With rev-vdW-DF2//r2SCAN+rVV10, we obtain for the reaction GaCl3(g) → GaCl2* + Cl* (dissociative adsorption; the two halves go to opposite ends of two neighbouring dimers) at whichever two nearby dimer atoms give the lowest path (bare Ge and bare Ge) on clean Ge(001)-2×1 (2.56 nm² cell) (remark: not checked against measurements; other bonds change too) a reaction energy relative to the separated reactants of -2.04 eV. Calculations on the reaction O-H* + Hf(OtBu)4 → O-Hf(OtBu)3* + tBuOH (Hf(OtBu)4 = tetrakis(tert-butoxo)hafnium) at a full inhibitor layer of (dimethylamino)trimethylsilane (bound by SiMe3(NMe2) + H* → SiC3H9* + C2H7N; 2.8 per nm²) on amorphous SiO₂ with 4.1 OH per 100 Å² of surface (1.45 nm² cell) with optB88-vdW//r2SCAN+rVV10 (remark: not checked against measurements; one patch of a glass that a learned potential made; the slab has a lower form) yield a reaction energy to the fully separated products, referenced to the separated reactants of 0.77 eV. With PBE0-D3(BJ) on r2SCAN+rVV10 geometries, we obtain for the reaction Si-CH3 + H2O → Si-OH + CH4 of one molecule with one Si-CH3 bond in Si₃₀C₁₀O₅₅H₃₀ supercell representing OSG (SiCOH) with 1 terminal methyl per 3 Si (at one 1.83 Å bond picked as typical, with the attacked Si bonded to 3 O and 1 C, and the leaving C to 3 H and 1 Si at angles of 110°, 111° and 111° to the bond) (remark: the same calculation in r2SCAN+rVV10 missed its lab check on reaction energies; the glass is a bond-switching model) an E(reacted glass) + E(gas-phase by-product) − E(pristine glass) − E(gas-phase reactant) of -1.04 eV. With optB88-vdW//rev-vdW-DF2, we obtain for the surface reaction TaF₅(ads) + AlI₂(ads) → TaF₄(ads) + AlFI₂(ads) on Al-terminated Al₃Ta(110) (remark: this method puts whole depositions too far uphill) an energy change of the surface reaction, each species adsorbed on its own of -0.77 eV. With optB88-vdW//r2SCAN+rVV10, we obtain for the reaction [C2H5O]* + Ru(dmbd)(CO)3 → [C2H5O]Ru(dmbd)(CO)2* + CO (Ru(dmbd)(CO)3 = tricarbonyl(2,3-dimethylbutadiene)ruthenium) at a full inhibitor layer of ethanol (bound by EtOH → C2H5O* + ½ H2; 6.7 per nm²), less one molecule per cell, on bare TiN(100) (1.78 nm² cell) (remark: not checked against measurements) a reaction energy to the fully separated products, referenced to the separated reactants of 1.38 eV. Calculations on the reaction BuSH → SBu* + H* (by S-H scission; BuSH = butanethiol) on Ru(0001) slab carrying a complete H adlayer in the fcc hollows (1.01 nm² cell) with r2SCAN+rVV10 (remark: not checked against measurements) yield an E(adsorbed products) − E(separated reactants) of 0.13 eV. Calculations on the reaction O-H* + Hf(NMe2)4 → O-Hf(NMe2)3* + HNMe2 (Hf(NMe2)4 = tetrakis(dimethylamido)hafnium) at a full inhibitor layer of (dimethylamino)trimethylsilane (bound by SiMe3(NMe2) + H* → SiC3H9* + C2H7N; 2.0 per nm²) on beta-Si₃N₄ (0001) with 6.0 OH and 6.0 NH groups per nm² (1.50 nm² cell) with r2SCAN+rVV10 (remark: not checked against measurements; the slab has a lower form) yield an E(adsorbed products) − E(separated reactants) of 0.03 eV and a reaction energy to the fully separated products, referenced to the separated reactants of -0.09 eV. Calculations on the surface reaction Mo(NH)Cl₂(ads) + H(ads) → Mo(NH)Cl(ads) + HCl(ads) on Mo/N-terminated β-Mo₂N(001) with optB88-vdW//rev-vdW-DF2 (remark: this method puts whole depositions too far uphill) yield an energy change of the surface reaction, each species adsorbed on its own of 1.58 eV.